Simulation summary

Calculations on MgZnO2 [P-4m2] (-1% biaxial strain in the (001) plane) with DFT (r2SCAN) yield a cell volume per atom of 12 Å³ per atom.